DFT results

Task: estimate the DD-PBE0 on HSE06 geometries result for a complex of hydrogen in an interstitial position and a niobium dopant on a hafnium site in monoclinic hafnium dioxide [P2_1/c] (charge -1, spin 1/2, about C1 symmetry, nucleus: H with 1 Nb at 1.76 Å and 1 Hf at 2.26 Å, part of the defect, 1.76 Å from the atom with the most spin).
Answer: A_iso(¹H) -41.9 MHz, ¹H dipolar hyperfine coupling T (A∥ = a_iso + 2T) 9.06 MHz and N↑ − N↓ in the atom's Voronoi cell -0.005 electrons

Task: estimate the r2SCAN on HSE06 geometries result for a complex of hydrogen in an interstitial position and a fluorine dopant on an oxygen site in zircon-type ZrSiO4 (charge -1, spin 1/2, about C1 symmetry, nucleus: H with 1 Si at 1.46 Å, part of the defect, 2.7 Å from the atom with the most spin).
Answer: A_iso(¹H) -7.56 MHz, ¹H dipolar hyperfine coupling T (A∥ = a_iso + 2T) 5.61 MHz and N↑ − N↓ in the atom's Voronoi cell 0.045 electrons

Task: estimate the r2SCAN on HSE06 geometries result for a complex of hydrogen in an interstitial position and a fluorine dopant on an oxygen site in cubic yttrium(III) oxide [Ia-3] (charge -1, spin 1/2, about C1 symmetry, nucleus: H with 4 Y at 2.30 to 2.43 Å, 1 F at 2.48 Å and 4 O at 2.55 to 2.63 Å, part of the defect, 4.5 Å from the atom with the most spin).
Answer: A_iso(¹H) 0.27 MHz, ¹H dipolar hyperfine coupling T (A∥ = a_iso + 2T) 0.37 MHz and N↑ − N↓ in the atom's Voronoi cell 0.000 electrons

Q: What does r2SCAN on HSE06 geometries give for a complex of hydrogen in an interstitial position and a silicon dopant on an aluminum site in theta-aluminium oxide [C2/m] (charge +1, spin 1/2, on the Al site with 4 O at a mean 1.77 Å, about C1 symmetry, nucleus: H with 1 O at 1.41 Å, part of the defect and with the most spin) (remark: this charge is never the stable one)?
A: The A_iso(¹H) is 757 MHz, the ¹H dipolar hyperfine coupling T (A∥ = a_iso + 2T) is 15.0 MHz and the N↑ − N↓ in the atom's Voronoi cell is 0.467 electrons.

Q: What does r2SCAN on HSE06 geometries give for a complex of hydrogen in an interstitial position and a boron dopant on a carbon site in β-carborundum (3C polytype, charge +1, spin 1/2, about C2v symmetry, nucleus: H with 1 B at 1.18 Å and 2 Si at 1.72 Å, part of the defect, 1.18 Å from the atom with the most spin) (remark: probably depends on the cell's size)?
A: The A_iso(¹H) is -10.3 MHz, the ¹H dipolar hyperfine coupling T (A∥ = a_iso + 2T) is -3.85 MHz and the N↑ − N↓ in the atom's Voronoi cell is 0.009 electrons.

Q: What does PBEsol on HSE06 geometries give for a complex of hydrogen in an interstitial position and a zinc dopant on a tin site in rutile tin(IV) oxide (charge 0, spin 1/2, about C1 symmetry, nucleus: H with 1 O at 0.98 Å, part of the defect, 2.97 Å from the atom with the most spin)?
A: The A_iso(¹H) is -0.11 MHz, the ¹H dipolar hyperfine coupling T (A∥ = a_iso + 2T) is 1.47 MHz and the N↑ − N↓ in the atom's Voronoi cell is 0.000 electrons.

Task: estimate the r2SCAN on HSE06 geometries result for a complex of hydrogen in an interstitial position and an aluminum dopant on a lanthanum site in hexagonal lanthanum(III) oxide (charge 0, spin 1/2, about C1 symmetry, nucleus: H with 1 O at 0.98 Å and 3 La at 2.69 to 2.92 Å, part of the defect, 2.69 Å from the atom with the most spin) (remark: this charge is never the stable one; the cell is far too small for this state).
Answer: A_iso(¹H) 0.20 MHz, ¹H dipolar hyperfine coupling T (A∥ = a_iso + 2T) 0.78 MHz and N↑ − N↓ in the atom's Voronoi cell 0.003 electrons